{"compound": "wurtzite AlN", "space_group": "P63mc", "system": "interstitial N next to interstitial N, charge +2, Cs symmetry, local vibrational mode: the 3rd highest of 4, mainly a stretch of N-N", "method": "DFT (r2SCAN)", "mode kinetic energy fraction on the second of the defect's two N atoms": 0.47, "modal KE fraction (N neighbor, 1.37 Å from defect N)": 0.39, "kinetic energy distribution (KED) fraction for one of the two N atoms in the defect": 0.06, "modal KE fraction (N neighbor, 1.34 Å from defect N)": 0.05, "tilt of the oscillation direction away from the c-axis for the other N atom of the defect complex [°]": 70}
{"compound": "SiC", "space_group": "F-43m", "system": "interstitial F at the Si core of the 30° Shockley partial, Burgers vector 1/6⟨112⟩, line along ⟨110⟩, glide plane (111), core structure: glide set, with its core atoms paired along the line, one defect per 12.3 Å of line", "method": "HSE06 on r2SCAN geometries", "remark": "the same calculation in r2SCAN missed its lab check in Si", "defect–dislocation binding energy for q = +1, positive for attraction [eV]": 3.60}
{"compound": "reaction Cu(C2H4)* → Cu* + C2H4* on Al/Cu-terminated η2-CuAl(001) (axes b < c < a)", "method": "harmonic transition-state theory on RPBE//rev-vdW-DF2", "200 °C forward rate constant, log10(k/s⁻¹)": 6.4, "300 °C forward rate constant, log10(k/s⁻¹)": 7.5, "400 °C forward rate constant, log10(k/s⁻¹)": 8.2, "log10 k_b (s⁻¹ per site, unit coverages) at 300 °C": 5.9}
{"compound": "cubic carbon", "space_group": "Fd-3m", "system": "Y(C), [defect] = 1×10²⁰ cm⁻³, q = +1, ignoring scattering from mobile carriers", "method": "r2SCAN + T-matrix and Boltzmann transport", "remark": "this method missed its lab check on dopants that give free carriers; rough, as its electronic state depends on the k-points; rough, as a distortion around the defect is nearly unstable; its structure depends on the supercell's size", "average rate of phonon scattering by defects at 4 THz [ns⁻¹]": 3.7, "average rate of phonon scattering by defects at 6 THz [ns⁻¹]": 21, "average rate of phonon scattering by defects at 8 THz [ns⁻¹]": 290, "average rate of phonon scattering by defects at 12 THz [ns⁻¹]": 84, "average rate of phonon scattering by defects at 16 THz [ns⁻¹]": 170, "average rate of phonon scattering by defects at 24 THz [ns⁻¹]": 160}
{"compound": "TaC", "space_group": "Fm-3m", "system": "Sn migration by the vacancy mechanism, on Ta's site, paired with a vacancy of Ta", "method": "optB86b-vdW on r2SCAN geometries", "remark": "not checked against measurements; activation energies built on it missed their lab check", "3D migration barrier [eV]": 5.24, "E_saddle,max (solute hops) − E_min (solute–vacancy pair) [eV]": 1.91}
{"compound": "adsorbed tin cluster of 6 atoms on clean RuO2(110)", "system": "best structure from the search, no reaction with the substrate", "method": "DFT (PBEsol)", "remark": "the same calculation in r2SCAN+rVV10 missed its lab check; a larger cell may hold a lower, longer shape; the program warned about an electronic state; the slab's magnetism may be an artefact; the flat form isn't level", "average energy per atom needed to remove all atoms of the cluster from the surface to vacuum as free atoms [eV]": 3.99}
{"compound": "a Si dangling bond (backed by three O) near the interface of SiO2 on Si(001) (model 2)", "system": "2.6 Å into the amorphous SiO2 from interface 1, total charge 0, reaction: Si• + H2S → Si-SH + H", "method": "r2SCAN + transition-state theory with a kT/h prefactor", "remark": "one path at one site in one model; the bonds that change differ from those named; the released atom ends up bonded, not free; not checked against measurements", "log10 of the ZPE-corrected reverse rate constant in s⁻¹ at 125 °C": -1.3, "log10 of the ZPE-corrected reverse rate constant in s⁻¹ at 400 °C": 4.8}
{"compound": "amorphous indium gallium oxide with an atomic In:Ga ratio of 1:1", "system": "H atom (of a hydroxyl; nearest O at 0.972 and 2.08 Å; its O has In at 2.17 Å (which has 6 O), In at 2.40 Å (5 O), In at 2.47 Å (6 O)) at an O vacancy holding two H (charge +2; as one H on metal and a hydroxyl; the missing O was bonded to 2 In and 1 Ga; nearest metals Ga at 1.8 Å, In at 2.3 Å, In at 2.9 Å, In at 3.7 Å and Ga at 3.7 Å)", "method": "HSE06 on r2SCAN geometries", "remark": "such values missed their lab check, which had only other elements; a learned potential made the glass", "²H NMR quadrupolar coupling parameter C_Q [MHz]": 0.278, "asymmetry parameter of the nuclear quadrupole interaction": 0.03}
{"compound": "α-cristobalite SiO2(101) with a single-silanol density of 4.9 nm⁻²", "system": "band of the bend of MoH bonded to three Cl and O (one mode per cell) at the reacting site after the step O-MoCl4* + SiH4 → O-MoHCl3* + SiH3Cl (earlier: MoCl5 binds at O-H and loses Cl as HCl), simulation cell of 1.6 nm²", "method": "r2SCAN+rVV10", "remark": "not checked against measurements; noisy force constants; the product may have lower forms", "integrated IR absorption intensity per cell, polarised along the surface normal [km/mol]": 0.3}
{"compound": "adatom of Al on free-standing puckered monolayer SnSe", "method": "hybrid DFT (HSE06)", "remark": "one charge is never the lowest in HSE06 (negative U); such values missed their lab check", "transition level ε(1+/0) measured from the VBM [eV]": 1.29, "transition level ε(1+/0) measured down from the CBM [eV]": 0.31, "(+1/0) charge transition level relative to the vacuum level [eV]": -3.48, "transition level ε(0/1−) measured from the VBM [eV]": 1.21, "transition level ε(0/1−) measured down from the CBM [eV]": 0.39, "(0/-1) charge transition level relative to the vacuum level [eV]": -3.56}
{"compound": "Hf2Si2O5N2 in non-crystalline form", "system": "reaction Hf-O + H2 → Hf-H + H-O of one molecule with one Hf-O bond, single representative site, Hf-O length 2.11 Å, attacked Hf coordination 4 O + 2 N, leaving O coordination 1 Si + 2 Hf, angles at O of 97 and 100 deg to the bond", "method": "r2SCAN+rVV10", "remark": "this method missed its lab check on reaction energies; a learned potential made the glass; other bonds change too; the search is unsure in glasses with a metal; the search may have missed a lower form", "G(products) − G(reactants) at 25 °C with each gas at 1 bar [eV]": 2.93, "G(products) − G(reactants) at 400 °C with each gas at 1 bar [eV]": 3.44, "G(products) − G(reactants) at 900 °C with each gas at 1 bar [eV]": 4.13}
{"compound": "amorphous InGaZnO_x (In/Ga/Zn molar ratio 1/3/6)", "system": "O atom (neighbours Ga at 1.85 Å (which has 4 O), Zn at 2.01 Å (3 O), Zn at 2.07 Å (5 O), Ga at 2.13 Å (5 O); 2.76 Å from the defect) at an O vacancy (charge 0; the missing O was bonded to 1 Ga and 3 Zn; nearest metals Zn at 1.7 Å, Zn at 1.7 Å, Zn at 1.9 Å, Ga at 2.1 Å and Ga at 3.3 Å)", "method": "r2SCAN with half a core hole", "remark": "such values missed their lab check; a learned potential made the glass", "E_onset(with defect) − E_onset(without defect) for the same atom's O K-edge absorption [eV]": -0.19, "O K-edge NEXAFS centroid shift referenced to the same atom without the defect [eV]": -0.20}
{"compound": "uncovered (110) face of tungsten", "system": "adsorbed product of the step AlMe2* → AlMe* + Me* (earlier: AlMe3 monomer dissociates at its bond to Me), adsorbed at an areal density of 0.88/nm²", "method": "r2SCAN on r2SCAN+rVV10 geometries", "remark": "the product may have lower forms", "work function of the adsorbate-covered surface [eV]": 4.26}
{"compound": "ZrO2 in the polar orthorhombic phase (space group Pca2_1, No. 29) with uncompensated V_O on 1.56% of O sites", "system": "(001) thin film, ε_biaxial = -2%, Zr32O63 supercell, coherent switching via Pbcm with oxygen passing through the cation layers", "method": "r2SCAN+rVV10", "mean anion–cation relative displacement [Å]": 0.681, "anion effective charge Z_eff averaged over its displacement [e]": -1.96}
{"compound": "cubic strontium titanium oxide", "system": "vanadium substitutional on Sr", "method": "G₀W₀@r2SCAN + r2SCAN relaxation energies", "remark": "less sure for a partly filled d or f shell; a charge may not be stable; the host's gap is unsure; not converged with the cell's size; not checked against measurements", "transition level ε(3+/2+) measured from the VBM [eV]": 1.53}
{"compound": "B diffusion along the Σ5 (210)[001] symmetric tilt grain boundary in bcc Mo", "method": "DFT (r2SCAN)", "remark": "this method missed its lab check; may depend on the cell's width", "segregation energy from the Mo lattice interior, most stable bulk site as reference (negative = stable segregation) [eV]": -3.21}
{"compound": "Ir in place of one Ni atom 5.0 Å below the Ni/Si-terminated NiSi(010) surface", "system": "axes b < a < c", "method": "BEEF-vdW on rescaled rev-vdW-DF2 geometries", "remark": "the same calculation in rev-vdW-DF2 missed its lab check on pure metals", "substitution energy of Ir for Ni relative to solid Ir and ferromagnetic bulk Ni [eV]": -0.35}
{"compound": "gas-phase oxidative addition NbCp(CO)3 + NH3 → NbH(NH2)Cp(CO)3", "method": "ωB97M-V//ωB97X-D3(BJ)", "remark": "this method missed its lab check on transition metals' reaction enthalpies", "ΔG_r at 1 bar and 100 °C [kJ mol⁻¹]": 9.6, "ΔG_r at 1 bar and 200 °C [kJ mol⁻¹]": 24.2}
{"compound": "2H-WSe2 (P63/mmc) with Sn on 4.17% of the W sites (6.7×10²⁰ cm⁻³)", "system": "bulk layered crystal, periodic array of neutral dopants, at the undoped r2SCAN+rVV10 lattice, site symmetry -6m2, no spin-orbit coupling", "method": "r2SCAN on r2SCAN+rVV10 geometries", "remark": "not checked against measurements; another form is close in energy, and other methods may prefer it", "shift of the valence band maximum on doping, referenced to the host atomic cores [eV]": -0.077, "valence-band-edge spectral weight after doping [%]": 52, "tin character of the valence band edge [%]": 6.1, "spin splitting at the top of the valence band (E_minority − E_majority) [eV]": 0.127, "conduction-band shift ΔE_c relative to the undoped crystal, aligned at the host cores [eV]": 0.023, "remaining spectral weight at the bottom of the conduction band [%]": 86}
{"compound": "Si4O5N2 in non-crystalline form", "system": "reaction Si-O + HBr → Si-Br + H-O of one molecule with one Si-O bond, one typical bond, r = 1.64 Å, θ(Si–O–Si) = 117°, nearest neighbors of attacked Si: 3 O and 1 N, of leaving O: 2 Si", "method": "rev-vdW-DF2 on r2SCAN+rVV10 geometries", "remark": "barely checked against measurements; a learned potential made the glass; probably about 0.2 eV too low, to judge by coupled cluster on molecules", "transition state energy E_TS (referenced to the free gas and pristine glass) [eV]": 2.39, "transition-state energy above the molecule's lowest state beside the bond [eV]": 0.96}
{"compound": "an extra Ru atom in amorphous CaMgSi2O6", "system": "charge +1, mean over cells' lowest sites", "method": "DFT (r2SCAN)", "remark": "a learned potential made the glass", "net Bader charge of Ru [e]": 0.66, "total spin moment M_tot [μ_B]": 2}
{"compound": "the reaction Al(CH3)2Cl2* → Al(CH3)2Cl* + Cl* on Al-terminated Ni2Al3(10-11)", "method": "optB88-vdW//rev-vdW-DF2", "remark": "the same calculation in rev-vdW-DF2 missed its lab check", "barrier height from the adsorbed reactant to the transition state [eV]": 0.16}
{"compound": "Si0.5Ge0.5(100)(2×1) with two H per dimer (one on each atom)", "system": "etch step (*Si)2SiH2 → the surface without it + SiH2(g) (SiH2 leaving; once the site has reacted with 1 H2), reacting Si initially bonded to two H (1.49, 1.49 Å) and two Si (2.35, 2.35 Å), breaking the 2.35 Å bond, cell area 1.22 nm²", "method": "RPBE//r2SCAN+rVV10", "remark": "r2SCAN+rVV10 missed its lab check on desorption; one random arrangement of the alloy", "reaction energy to separated products [eV]": 3.82}
{"compound": "diamond cubic silicon", "system": "Cd(Si), total magnetic moment 2 μB for q = 0 and 1 μB for q = -1", "method": "hybrid DFT (HSE06)", "remark": "the spin is unsure; such values missed their lab check", "luminescence band width at 0 K for capture of a hole by the defect with charge -1 [eV]": 0.10}